Calculations on the recoil ejection of Mo from the surface of clean Mo(110) + 4.8 H/nm² (kick along the outward normal to the Mo atom, which has 10 Mo-Mo and 2 Mo-H bonds to the surface and lies 1.10 Å below the highest atom, 0.84 nm² cell at 0 K, one trajectory after a recoil of 8.122 eV) with r2SCAN molecular dynamics yield a force pulling the Mo back (at 13.99 fs) of 2.84 eV/Å, a force pulling the Mo back (at 27.19 fs) of 2.29 eV/Å, a force pulling the Mo back (at 42.59 fs) of 2.55 eV/Å, a force pulling the Mo back (at 60.19 fs) of 2.41 eV/Å, a force pulling the Mo back (at 79.99 fs) of 2.05 eV/Å and a force pulling the Mo back (at 106.39 fs) of 1.48 eV/Å.
Calculations on IrF4 adsorbed on Si-terminated IrSi(011) (axes b < a < c) with detailed balance with unit sticking on rev-vdW-DF2 (remark: this method missed its lab check on binding energies; some starts fell apart, so it may be short-lived) yield a log10 of the desorption rate constant in s⁻¹ (200 °C) of -30.1, a log10 of the desorption rate constant in s⁻¹ (300 °C) of -21.8 and a log10 of the desorption rate constant in s⁻¹ (400 °C) of -16.1.